Pd6CuAs (I4/mmm), (100) face, 10.1 Å film; r2SCAN; vacuum work function 5.0 eV
NaCdAs (Pnma), (001) face, 16.0 Å film; PBEsol; vacuum work function 3.3 eV